DFT results

We ran HISS on the (1 0 0) surface of AlIn4Sb5 (space group I-4m2) (6.9 Å film) and found that its calculated direct gap Eg,dir is 1.243 eV.